Calculated properties

Q: What does r2SCAN+rVV10 give for a single Mg adatom on H-terminated Si(111) (one H per surface Si atom)?
A: The adatom–H bond length (shortest) at the lowest-barrier diffusion transition state is 3.21 Å, the elevation above the unadsorbed surface's outermost atom at the activated state of the easiest hop is 2.61 Å, the net atomic charge from Bader analysis at the saddle of the easiest hop is 0.06 e and the absolute Hirshfeld spin moment of the adatom at the saddle point of the easiest hop is 0.00 μB.

Task: estimate the r2SCAN result for an O atom (bonded to 3 Ga; 2.36 Å from the defect) at an O vacancy (charge 0; the missing O was bonded to 3 Ga; nearest metals Ga at 1.5 Å, Ga at 1.5 Å, Ga at 2.4 Å, Ga at 3.0 Å and Ga at 3.0 Å) in non-crystalline In-Ga oxide of metal composition In:Ga = 1:2 (remark: not checked against measurements; a learned potential made the glass; with the core hole its sign may differ).
Answer: initial-state oxygen 1s core-electron binding energy minus its mean value in the film without defects 0.59 eV and O 1s binding energy shift in the initial-state approximation, relative to the same atom without the defect 0.36 eV

Task: estimate the HSE06 result for Hf-site Ti adjacent to O-site F (Ti_{Hf}–F_{O}) in polar orthorhombic HfO2 [Pca21] (charge 0, spin 1/2, on the O site with 3 Hf at a mean 2.10 Å, about C1 symmetry, nucleus: O with 1 Ti at 2.09 Å and 3 Hf at 2.11 to 2.22 Å, 2.09 Å from the atom with the most spin) (remark: the electron may be partly the host's own).
Answer: ¹⁷O Fermi contact term 1.71 MHz, anisotropic ¹⁷O hyperfine coupling constant b (A∥ = a + 2b) -2.92 MHz, ¹⁷O NQCC -0.80 MHz, quadrupole asymmetry parameter 0.61, Voronoi spin population of the atom 0.019 electrons and integrated p spin density inside the atomic PAW sphere 0.004 electrons

Q: What does BEEF-vdW on rev-vdW-DF2 geometries give for an ordered monolayer of the thiol C12H26S (R-SH → RS* + ½ H2, R = dodecyl) on uncoated TiC(100) substrate (Γ = 3.57 molecules nm⁻², 1/cell) (remark: this kind of calculation missed its lab check; such changes were mostly too negative)?
A: The work function shift relative to the uncoated surface is -1.69 eV.

Task: estimate the rev-vdW-DF2 result for the reaction Al(EtCp)I2* → AlI2* + (EtCp)* on Al-terminated Ni2Al3(10-11) (remark: this method missed its lab check; an adsorbate's ring lies on the surface, and has nearly left its metal).
Answer: E_TS − E_IS, with the adsorbed reactant as initial state 0.53 eV

Task: estimate the r2SCAN result for Si-site Ti adjacent to a C antisite on the Si site (Ti_{Si}–C_{Si}) in 4H-SiC [P63mc] (4H polytype, charge -1, C1 symmetry, local vibrational mode: the 5th highest of 5, in a phonon gap) (remark: its lab check passed, but had no case like this).
Answer: ω_harm 666 cm^-1 and ω_harm (¹²C → ¹³C at the defect's C) 663 cm^-1

Task: estimate the B3LYP-D4/C-PCM result for the aqueous cleavage of the Si-N bond of Si(OPO(OH)2)(OH)2-NHSiH3 (a cluster model of nitride in phosphoric acid) by HF2⁻ with NH4⁺ (3 further explicit waters, etchant at 1 mol/L, its parts already together, associative path) (remark: this method missed its lab check; ωB97M-V's Si-N barriers are far below those from measured etch rates).
Answer: free energy difference at 25 °C between the two points that fix the ωB97M-V barrier (upper minus lower) -0.6 kJ/mol

Task: estimate the r2SCAN result for O-site S (S_{O}) in HfZrO4 [Pc] (O site, 2 Hf + 2 Zr neighbours at a mean 2.19 Å, net moment 1 μB at charge +5 and 0 μB at charge +4, metastable form at charge +4) (remark: it has rearranged away from the named sites; one charge is never the lowest (negative U); an unsure charge correction; a lower structure may be missing; such energies were too low in their lab check).
Answer: vertical luminescence energy for conduction-band electron capture, initial defect charge +5 1.97 eV

Q: What does RPBE//r2SCAN+rVV10 give for the reaction O-Si(SiCl3)Cl2* + H2O → O-Si(SiCl3)Cl(OH)* + HCl (co-reactant's ligand exchange; following O-H* + Si2Cl6 → O-Si(SiCl3)Cl2* + HCl; the grafted Si is bonded to one O and two OH of the surface; SiCl3 = trichlorosilyl) on hydroxylated α-Al2O3(0001), with 15.3 bridging OH per nm² (1.37 nm² supercell) (remark: r2SCAN+rVV10 missed its lab check on barriers; the saddle may be that of another motion)?
A: The reaction barrier with respect to the adsorbed initial state is 0.38 eV, the TS energy relative to isolated reactants is -0.02 eV, the activation energy of the back reaction from an intermediate is 0.32 eV and the overall activation energy (maximum energy increase from any state to any later state, including desorption) is 0.38 eV.

Task: estimate the PBEsol ΔSCF on r2SCAN+rVV10 geometries result for a C atom (bonded to H and 3 C; one of 3 alike) of intact adsorbed La(iPrCp)3 on (101) surface of α-cristobalite SiO2 with a single-silanol density of 4.9 nm⁻² (adsorbed at a surface density of 0.61 × 10¹⁴ per cm²) (remark: not checked against measurements).
Answer: core-level C 1s binding-energy shift (relative to C bonded to H and 3 C in gaseous La(iPrCp)3, a mean over 3 such atoms) -0.47 eV

Task: estimate the ωB97M-V/SMD//B3LYP-D4 result for Si-Si scission of Si(OH)3-SiH2BH3⁻ by HF2⁻, aqueous phase, B:Si cluster model (3 additional explicit water molecules, 1 M etchant, associative pathway, not the lowest path found) (remark: this method missed its lab check; continuum solvation is poor at so high a charge).
Answer: Gibbs free energy barrier at 25 °C (largest rise from the reactants or any preceding minimum) 125.2 kJ/mol

Q: What does DD-RSH-CAM give for Cd-site Rh (Rh_{Cd}) in Mg3CdTe4 [P-43m] (alloy with ordered site occupancies)?
A: The full width at half maximum of the emission band at 300 K for hole capture at charge -1 is 0.31 eV.

Task: estimate the harmonic transition-state theory on rev-vdW-DF2 result for the reaction Al(Cp)* → Al* + (Cp)* on Al/Cu-terminated η2-CuAl(001) (axes b < c < a) (remark: this method missed its lab check on barriers; only an estimate, as no saddle converged).
Answer: log10 k_fwd (s⁻¹) at 200 °C 11.4, log10 k_fwd (s⁻¹) at 300 °C 11.4, log10 k_fwd (s⁻¹) at 400 °C 11.5, log10 k_b (s⁻¹ per site, unit coverages) at 300 °C 7.9 and log10 of the reactive sticking probability at 300 °C 0.0

Task: estimate the r2SCAN result for Ni3Sn4 [C2/m] (Ni3Sn4-type structure, axes b < c < a, β = 105°, in shear on (100) along [010], other stresses relaxed).
Answer: shear modulus G at small strain 54 GPa

Q: What does HSE06 on r2SCAN geometries give for an O atom (neighbours Zn at 1.93 Å (which has 4 O), In at 2.05 Å (5 O), In at 2.13 Å (6 O); 3.23 Å from the defect) at an O vacancy (charge +2; the missing O was bonded to 3 Zn; nearest metals Zn at 2.1 Å, Zn at 2.2 Å, Zn at 2.8 Å, Zn at 2.8 Å and Zn at 3.2 Å) in non-crystalline In-Zn oxide of metal composition In:Zn = 1:2 (remark: such values missed their lab check; a learned potential made the glass)?
A: The ¹⁷O C_Q is 3.44 MHz and the η (EFG) is 0.54.

Q: What does r2SCAN give for polar orthorhombic (Pca21) HfO2 with La on 12.5% of the cation sites and compensating vacancies on 3.12% of the O sites (clamped to the polar phase's (001) plane at 0% biaxial strain, in its own lowest orientation, one quasi-random Hf28La4O62 cell) (remark: not checked against measurements)?
A: The pseudocubic short-axis length is 5.107 Å, the intermediate axis length of the pseudocubic unit cell is 5.157 Å and the longest pseudocubic axis is 5.289 Å.

Task: estimate the r2SCAN+rVV10 on rev-vdW-DF2 geometries result for an ordered monolayer of the phosphonic acid C2H7O3P (R-PO(OH)2 → RPO3H* + ½ H2, R = ethyl) on bare Al(111) surface (Γ = 4.84 molecules nm⁻², 1/cell) (remark: this kind of calculation missed its lab check; such changes were mostly too negative; a thicker slab binds a little more weakly).
Answer: work function shift relative to the uncoated surface -2.27 eV

Q: What does ωB97M-V/C-PCM//B3LYP-D4 give for Si-Ge bond breaking by H2O, with assistance from NH3, in the water-solvated Si(OH)3-GeH3 cluster model of SiGe (3 added explicit waters, c(etchant) = 1 mol/L, along the associative path) (remark: this method missed its lab check; in ωB97M-V/SMD it lies below a neighboring minimum, so is no barrier from that side)?
A: The G_rel of the 2nd TS (H transfer, 25 °C, reference: reactants at infinite separation) is 51.8 kJ/mol and the ΔG‡ for Si-Ge bond cleavage via TS3 measured from the separated reactants at 25 °C is 41.2 kJ/mol.

Q: What does r2SCAN ΔSCF on r2SCAN+rVV10 geometries give for a Cl atom (in AlCl2; bonded to Al; accepting an H bond from O) of the adsorbed product of the step O-H* + AlCl3 → O-AlCl2* + HCl on amorphous Ta2O5 with 4.7 OH groups/nm² (adsorbed at a surface density of 0.79 × 10¹⁴ per cm²) (remark: its lab check passed, but had no case like this; one small patch, and a learned potential made the glass; the surface is metastable, as it has a lower form; the product may have lower forms)?
A: The Cl 2p3/2 binding energy (referenced to the vacuum level of the adsorbate-free surface, calibrated to one measured line) is 203.14 eV.

Task: estimate the binary-encounter-Bethe (BEB) theory on G0W0 levels//ωB97X-D3(BJ) result for gaseous MoCl5(thf) (name: pentachloro(tetrahydrofuran)molybdenum) (remark: not checked against measurements).
Answer: k_iz (Maxwellian, T_e = 2 eV) 8.1e-16 m³/s, k_iz (Maxwellian, T_e = 3 eV) 7.1e-15 m³/s, k_iz (Maxwellian, T_e = 5 eV) 4.8e-14 m³/s and k_iz (Maxwellian, T_e = 10 eV) 2.5e-13 m³/s

Q: What does r2SCAN with semicore states give for an O atom (bonded to 3 In and 1 Ga at 1.93 to 2.44 Å) in non-crystalline In-Ga oxide of metal composition In:Ga = 2:1 (sample 6, generated by quenching, no defect introduced) (remark: such values missed their lab check; a learned potential made the glass)?
A: The ¹⁷O C_Q is 2.16 MHz.

Q: What does r2SCAN give for interstitial F diffusion in NbN [P-6m2] (at the highest-energy transition state for diffusion along [001], F coordinated by 3 N and 6 Nb)?
A: The q_Bader(F) is -0.84 e and the QTAIM atomic basin volume of F is 6.8 Å^3.

Task: estimate the r2SCAN+rVV10 result for the reaction Et* + H* → C2H6 (ligand's removal by adsorbed hydrogen; following C2H6 → Et* + H*) on Pt(111) clean surface (1.07 nm² surface cell) (remark: its electronic state is in doubt).
Answer: R(H-C) in the transition-state geometry, new bond 1.47 Å, TS bond length r(H–Pt), shortest of 3 bonds broken in the reaction 2.17 Å, TS bond length r(H–Pt), longest of 3 bonds broken in the reaction 4.18 Å, d(C–Pt) at the TS (bond cleaved) 2.26 Å and lower bound on the imaginary vibrational wavenumber of the transition state 918 cm^-1

Q: What does harmonic transition-state theory on RPBE//rev-vdW-DF2 give for SiH3CH3* → CH3* + SiH3* on Si-terminated NiSi2(111) with 1.7 PF3 nm⁻² preadsorbed (surface cell area 1.15 nm²) (remark: the reactant is unbound in this method, so this means little)?
A: The log10 k_fwd (s⁻¹) at 200 °C is -8.5, the log10 k_fwd (s⁻¹) at 300 °C is -5.1 and the log10 k_fwd (s⁻¹) at 400 °C is -2.7.

Task: estimate the r2SCAN+rVV10 result for the reaction Si-O + CH3OH → Si-OCH3 + H-O of one molecule with one Si-O bond in porous methylated silica glass (SiCOH) containing two CH3 groups per three Si (modeled by Si27C18O45H54) (a single typical 1.62 Å bond between the attacked Si (bound to 3 O, 1 C) and the leaving O (bound to 2 Si, bond angle 139°)) (remark: the glass is a bond-switching model).
Answer: calculated zone-centre energy gap of the cell prior to the molecule's arrival 6.24 eV, calculated zone-center band gap of the supercell with the intact molecule next to the reaction site 5.23 eV, calculated HOMO–LUMO gap of the transition-state cell at Γ 5.28 eV and calculated zone-center band gap of the reacted supercell 5.96 eV

Q: What does HSE06 give for a vacant N site adjacent to N-site C (Va_{N}–C_{N}) in BN [F-43m] (charge -1, spin 1/2, about Cs symmetry, nucleus: B with 3 N at 1.53 to 1.60 Å, with the most spin) (remark: the sign means little, as η is near 1)?
A: The ¹¹B quadrupolar coupling constant C_Q is 0.39 MHz and the quadrupole asymmetry parameter is 0.98.

Task: estimate the PBEsol result for interstitial Ag diffusion in zinc-blende GaP [F-43m] (path: the lowest for long-range travel, charge +1) (remark: a rival form or path lies close; not checked against measurements).
Answer: lowest principal value of the elastic dipole difference, saddle point minus orientation-averaged ground state (positive = expansive) -1.3 eV, middle eigenvalue of ΔP = P_saddle − ⟨P_ground state⟩, with ⟨ ⟩ the average over orientations (positive for lattice expansion) 3.2 eV and largest principal value of the saddle-point elastic dipole tensor relative to the orientationally averaged ground-state dipole tensor (positive for lattice expansion) 3.2 eV

Q: What does HSE06 ΔSCF on r2SCAN+rVV10 geometries give for an S atom (in SH; bonded to H, and to Ti of the surface; accepting an H bond from O) of the adsorbed product of the step H2S → SH* + H* (H2S dissociates at a bond to H) on clean rutile TiO2(110) (adsorbed at a surface density of 0.87 × 10¹⁴ per cm²) (remark: not checked against measurements; the product may have lower forms)?
A: The S 2p3/2 CLS relative to S coordinated to 2 H in an isolated H2S molecule is -2.69 eV.

Task: estimate the rev-vdW-DF2 result for the reaction Cu(CH3CH(CH2)CH3)* + H* → Cu* + CH3CH(CH3)CH3* on Al/Cu-terminated θ-CuAl2(101) (remark: this method missed its lab check; a bond is so stretched that an adsorbate may be little more than its pieces; the barrier may be far too high, as the path may not begin at the reactant's lowest pose; the path may not begin at the reactant's pose).
Answer: ΔE‡ from the separately adsorbed reactants 0.97 eV

Q: What does DD-PBE0 on HSE06 geometries give for Ga-site Mn adjacent to Ga-site Al (Mn_{Ga}–Al_{Ga}) in hexagonal GaN (charge -1, spin 5/2, about C1 symmetry, nucleus: N with 3 Ga at 1.90 to 1.91 Å and 1 Mn at 2.08 Å, 2.08 Å from the atom with the most spin)?
A: The ¹⁴N Fermi contact hyperfine constant is 1.32 MHz, the axial part b of the ¹⁴N hyperfine interaction (A∥ = a_iso + 2b) is 0.33 MHz, the ¹⁴N nuclear quadrupole coupling constant is -1.51 MHz and the Voronoi spin population of the atom is 0.069 electrons.

Task: estimate the r2SCAN result for Mo migration by the interstitial mechanism in Ni3Si [Pm-3m].
Answer: q_Bader(Mo) at the transition state 0.32 e, Mo magnetic moment at the saddle point 0 μB, saddle-point relaxation volume 29.0 Å^3, closest Mo-Ni contact in the saddle-point configuration 2.14 Å and closest Mo-Si contact in the saddle-point configuration 2.34 Å

Q: What does harmonic transition-state theory on r2SCAN+rVV10//rev-vdW-DF2 give for the reaction SiH3CH3* → CH3* + SiH3* on Si-terminated tetragonal MoSi2(112) precovered with 6.5 CH3 per nm² (surface cell area 1.24 nm²) (remark: the same calculation in rev-vdW-DF2 missed its lab check on clean surfaces' barriers; the layer has a lower arrangement that the search missed; the barrier may be far too high, as the path may not begin at the reactant's lowest pose; the surface itself rearranges; counts from the reactant's rearranged layer; the top may be too high, as its layer is in a higher form than the reactant's; may include a further rebuilding of the surface)?
A: The log10 of the reactive sticking probability at 300 °C, assuming no blocking by the layer is -28.4.